Computed values

| Crystal | Space group | Theory | Result |
|---|---|---|---|
| FeAm2SbO7 | Imma, No. 74 | r²SCAN+U | effective DOS Nv (T = 300 K) 1.5e+20 cm^-3; ΔE to next VB (same spin) 0.05 eV; splitting between the highest spin-up and highest spin-down valence states 1.67 eV |
| Mg3(TeO3)2Cl2 | C2/m | r²SCAN+rVV10 | nearest-neighbour Te–O distance 1.85 Å; nearest-neighbour Mg–O distance 1.99 Å; nearest-neighbour Mg–Cl distance 2.47 Å |
| La6Mg5Ag | Cmmm, No. 65 | DFT-r2SCAN | imaginary part of the interband dielectric function at 3 eV 9.0; imaginary part of the interband dielectric function at 5 eV 4.3 |
| HfPd4Au2 | P1 | DFT-r2SCAN | mean atomic volume 16.2 Å^3/atom |